decomposition of chemisorbed or physisorbed CH2OH to surface-bound HCHO and H on Al/Sc-terminated Al3Sc(111) | rev-vdW-DF2 (remark: not checked against measurements) | ΔE_rxn (species adsorbed separately): -1.14 eV
wz-GaN with a cation-site Sc concentration of 33.3%, (0001) epitaxial film, 0% biaxial strain, alloy modeled by one Ga32Sc16N48 SQS | r2SCAN (remark: the same calculation in HSE06 missed its lab check) | calculated band gap (counting any defect levels): 2.9 eV